Task: estimate the RPBE result for atomic H adsorbed on W(110), with half a layer of O in threefold hollows (2×1) (at an adsorbate coverage of 0.88 per square nanometre).
Answer: shortest adsorbate–surface H–W distance 1.87 Å